When C11H22N2S4 [P21] is calculated with HSE06, the calculated least direct gap is 4.08 eV and the calculated band gap with spin-orbit coupling is 4.08 eV.

When SrPd3Ag2 [#191] is calculated with r²SCAN, the electrons per atom (filled shells, Pd 4d) is 9.5, the band centre from the Fermi level (filled shells, Pd 4d) is -2.19 eV, the electrons per atom (filled shells, Ag 4d) is 9.9 and the band centre from the Fermi level (filled shells, Ag 4d) is -4.70 eV.

We ran r2SCAN+rVV10 on Ni2WSe4 [#121] and found that its calculated band gap is 0.00 eV.

We ran r2SCAN+U+rVV10 on TlCrBrCl2 [#123] and found that its wavelength (dip in reflectance) is 700 nm and its reflectance (dip in reflectance) is 2 %.

We ran HSE06 on LiTl3Pa2Se6 [#12] and found that its calculated least direct gap is 2.14 eV.

When Ca6LaTe8 [Fm-3m] is calculated with r2SCAN+rVV10, the volume is 33.9 Å³/atom.

We ran r2SCAN+rVV10 on MgSiF6·6H2O [P21/c] and found that its distance to the next valence band is 0.00 eV.

When Ni3MoO4(TeO3)2 [#19] is calculated with r2SCAN+U, the distance to the next valence band of its spin is 0.00 eV.

We ran r²SCAN on La2InRhO6 [#14] and found that its gap slope with pressure is 20.7 meV/GPa, its calculated gap slope with log volume is -3.61 eV, its calculated least direct gap slope with log volume is -3.61 eV and its hydrostatic bulk modulus is 175 GPa.

We ran r²SCAN on TlRhUS3 [#63] and found that its states at Fermi level with spin-orbit coupling is 0.57 per eV per atom.

When SrPu2S4 [#63] is calculated with r2SCAN+rVV10, the largest spin moment within a sphere is 4.65 μB and the best other order less best altermagnet is -14 meV per magnetic atom.

When SrAg2V4O12 [P4/nbm] is calculated with r²SCAN, the field gradient Vzz (V) is -5.02 ×10²¹ V/m², the field gradient's asymmetry (V) is 0.33, the quadrupole coupling size (V) is 6.31 MHz and the highest NQR line (V) is 1.34 MHz.